DFT results

ScYB2N4 [P2/m] / DFT (LDA) / average B-site bond length (6 nearest neighbors) 2.023 Å
Sc3BAlN5 [Cm] / DFT (PBEsol) / average B-site bond length (6 nearest neighbors) 2.011 Å
ordered Ta1.6Nb0.4B [C2/m] / DFT (PBEsol) / average B-site bond length (6 nearest neighbors) 2.239 Å
WTa6B7 [C2/m] / DFT (r2SCAN) / average B-site bond length (6 nearest neighbors) 2.283 Å
InYB2N4 [P2/m] / DFT (PBEsol) / average B-site bond length (6 nearest neighbors) 2.576 Å
YInBN3 [C2/m] / DFT (PBEsol) / average B-site bond length (6 nearest neighbors) 1.989 Å
GaInB2N4 [P2/m] / DFT (PBEsol) / average B-site bond length (6 nearest neighbors) 2.492 Å
Sc2InBN4 [P2/m] / DFT (PBE) / average B-site bond length (6 nearest neighbors) 2.607 Å